Computed values

When ZnCl₂ adsorbed on the W(110) surface is calculated with optB88-vdW//rev-vdW-DF2 (remark: the same calculation in rev-vdW-DF2 missed its lab check; some starts fell apart, so it may be short-lived), the surface binding energy of the adsorbate, Eb (negative if bound) is -2.23 eV and the formation energy w.r.t. Zn(s) + HCl(g) + H₂(g) is -3.10 eV.
When atomic Cl adsorbed on Si-terminated PtSi(011) (axes b < a < c) precovered with 6.3 Cl per nm² (1.58 nm² of surface per periodic cell) is calculated with r²SCAN+rVV10//rev-vdW-DF2 (remark: the same calculation in rev-vdW-DF2 missed its lab check on clean surfaces; the layer rearranges into a higher form than its reference, and a lower one may exist), the surface binding energy of the adsorbate, Eb (negative if bound) is -2.43 eV and the adsorption energy difference from the bare surface (positive if weaker) is 1.58 eV.
We ran RPBE//rev-vdW-DF2 on NiCp(NO) adsorbed on Si-terminated NiSi2(111) precovered with 5.2 CH3 per nm² (1.15 nm² cell) (remark: the same calculation in rev-vdW-DF2 missed its lab check on clean surfaces) and found that its surface binding energy of the adsorbate, Eb (negative if bound) is 0.80 eV and its adsorption energy difference from the bare surface (positive if weaker) is 1.00 eV.
We ran optB88-vdW//rev-vdW-DF2 on Ru(CO)₄ on O-precovered Ru(0001) (5.9 O/nm²) (1.02 nm² of surface per periodic cell) (remark: the same calculation in rev-vdW-DF2 missed its lab check on clean surfaces) and found that its surface binding energy of the adsorbate, Eb (negative if bound) is -2.95 eV.